HSE06 ΔSCF on r2SCAN+rVV10 geometries run on bare, unpassivated (0001) surface of the α polymorph of Al2O3, C atom (bonded to H and 2 C) of intact adsorbed pyrrole, surface concentration Γ = 0.73 nm⁻² finished: EB(C 1s) (adsorbate-free surface E_vac = 0, calibrated to one experimental line) = 290.03 eV
DD-r2SCAN + one-dimensional multiphonon theory with HSE06 coupling run on monoclinic Ga2O3, oxygen divacancy, O sites with 3 Ga ligands, mean bond length 1.87 Å, and 3 Ga ligands, mean bond length 1.87 Å, net spin moment 1 μB when the charge is +1 and 0 μB when it is 0, metastable geometry at charge +1 (remark: one charge is never the lowest (negative U); the host also self-traps holes; from an extrapolated curve; depends on where the coupling is taken; such values missed their lab check badly, and real capture can be far faster) finished: σp (direct multiphonon, 300 K, q = 0) = 5.9e-20 cm²
r2SCAN+rVV10//rev-vdW-DF2 run on reaction Mo(HN(CH3)2)(N(CH3)2)(NH2)* → Mo(N(CH3)2)(NH2)* + HN(CH3)2* on Mo/N-terminated β-Mo2N(001) (remark: this method puts whole depositions too far uphill) finished: ΔrE for separately adsorbed species = -0.19 eV
LC-ωPBE-D3(BJ)/SMD//B3LYP-D4 run on aqueous hydrolysis of the silicon–nitrogen bond by H2O in silicon nitride modeled as the Si(NHSiH3)2(NH2)-NHSiH3 cluster, 3 additional explicit water molecules, pure water, associative mechanism (remark: this method missed its lab check; ωB97M-V's Si-N barriers are far below those from measured etch rates) finished: Gibbs free energy barrier at 25 °C (largest rise from the reactants or any preceding minimum) = 83.1 kJ/mol, log10 of the pseudo-first-order Eyring rate constant per bond in s⁻¹ at 25 °C in pure water = -1.8
HSE06 ΔSCF on r2SCAN+rVV10 geometries run on α-cristobalite SiO2(101) slab with single (Q3) silanols at a coverage of 4.9 nm⁻², B atom (bonded to 3 Br, and to O of the surface) of intact adsorbed BBr3, surface concentration Γ = 0.61 nm⁻² (remark: its lab check passed, but had no case like this) finished: EB(B 1s) (adsorbate-free surface E_vac = 0, calibrated to one experimental line) = 198.39 eV
DD-PBE0 on HSE06 geometries run on ordered Hf0.5Zr0.5O2 in Pc, #7, aluminum incorporated on the zirconium sublattice, polar orthorhombic phase, Hf and Zr in alternate (001) planes, charge 0, spin 1/2, about C1 symmetry, nucleus: Zr with 7 O at 2.03 to 2.31 Å, 4.79 Å from the atom with the most spin (remark: a lower, rearranged state exists; the isotropic part is numerically unsure by about 3 MHz; the isotropic part lacks core polarization) finished: isotropic ⁹¹Zr HFCC = -2.35 MHz
PBE0-D3(BJ)//ωB97X-D3(BJ) run on gas-phase reaction HfCl4 + SiF(OSiH3)3 → HfCl3F + SiCl(OSiH3)3, second reactant: a molecular model of a fluoride; surface modeled: silica (remark: not checked against measurements; another of the model's groups binds in the highest saddle, which may lie too low) finished: activation enthalpy ΔH‡ at 298 K for the singlet pathway from isolated reactants = 42.1 kJ/mol
transition-state theory on optB88-vdW//r2SCAN+rVV10 run on beta-Si3N4 (0001) with 6.0 OH and 6.0 NH groups per nm², reaction C3H9Si* + H2O → C3H10OSi + H* at a full inhibitor layer of (dimethylamino)trimethylsilane (bound by SiMe3(NMe2) + H* → SiC3H9* + C2H7N; 2.0 per nm²), 1.50 nm² surface unit cell, gas-phase pressure of 10 Pa (remark: r2SCAN+rVV10 missed its lab check on layers' densities and losses; the slab has a lower form) finished: log10(net TOF / s⁻¹) at 150 °C, without competing reactions = -13.2, log10(net TOF / s⁻¹) at 250 °C, without competing reactions = -10.6, log10(net TOF / s⁻¹) at 350 °C, without competing reactions = -8.8, log10(net TOF / s⁻¹) at 450 °C, without competing reactions = -7.5
scalar-relativistic Hartree-Fock run on P + Se system (two neutral atoms in free space), lowest state found, referenced to the free atoms (remark: not checked against measurements) finished: two-body interaction energy at 1.1 Å separation = 62.11 eV, two-body interaction energy at 1.2 Å separation = 40.49 eV, two-body interaction energy at 1.3 Å separation = 25.39 eV, two-body interaction energy at 1.4 Å separation = 15.11 eV, two-body interaction energy at 1.5 Å separation = 8.298 eV, two-body interaction energy at 1.6 Å separation = 3.943 eV
r2SCAN run on substitutional N on the O site in amorphous In-Ga-O (In:Ga = 2:1), oxygen position formerly bound to one gallium (1.83 Å) and two indium atoms (2.03, 2.11 Å) (remark: a learned potential made the glass; not checked against measurements, and a related check on crystals missed; a single hole may be bound too weakly; one site in one model) finished: effective electron correlation energy (U) = 0.41 eV
CCSD(T)//ωB97X-D3(BJ) run on electron-induced loss of a singly charged fluorine cation from gas-phase GaF(NH2) leaving neutral Ga(NH2) and 2 free electrons (remark: not checked against measurements) finished: Eth (thermochemical, 0 K) = 20.82 eV
r2SCAN + SOC + Boltzmann transport with a constant relaxation time run on MgZn2-type CdCu2, at the r2SCAN equilibrium geometry (remark: the same calculation in r2SCAN missed its lab check on Hall coefficients for a constant mean free path) finished: ordinary Hall coefficient R0 at 295 K in a weak field parallel to a (negative for electron-like carriers) = -2.17 ×10⁻¹⁰ m³/C, RH (ordinary, B → 0, B ∥ c, T = 295 K, negative if electron-like) = -1.69 ×10⁻¹⁰ m³/C, orientationally averaged weak-field ordinary Hall coefficient at 295 K = -2.01 ×10⁻¹⁰ m³/C
r2SCAN run on P42/nmc-phase Hf0.5Zr0.5O2 with 6.25% Y and 6.25% Ga cation substitution, compensated by vacancies on 3.12% of the O sites, 0 GPa, Hf14Zr14Y2Ga2O62 quasirandom supercell, single configuration (remark: the same calculation in r2SCAN+rVV10 missed its lab check) finished: energy relative to the polar o-phase (Pca2_1) = -20.0 meV per formula unit
r2SCAN run on amorphous 1:3:6 indium-gallium-zinc oxide, O atom (bonded to 2 Ga and 1 Zn at 1.84 to 1.90 Å), quenched structure 3, no defects (remark: such values missed their lab check; a learned potential made the glass) finished: ¹⁷O quadrupole coupling constant (C_Q) = 5.50 MHz, quadrupolar asymmetry = 0.46
optB88-vdW//rev-vdW-DF2 run on atomic O adsorbed on Ru(0001) precovered with 1.9 chd per nm², 1.59 nm² cell, chd: 1,3-cyclohexadiene (remark: the same calculation in rev-vdW-DF2 missed its lab check on clean surfaces) finished: formation energy referenced to gas-phase H2O and H2 = -0.81 eV
r2SCAN+rVV10 run on fluorinated m-HfO2(-111) (18.3 F/nm²) with adsorbed NF3, adsorbed as the whole molecule, 0.76 per square nanometre (remark: the surface is metastable, as it has a lower form) finished: net charge of the adsorbed species by Bader partitioning = 0.01 e, ΔE_vac on adsorption = -0.12 eV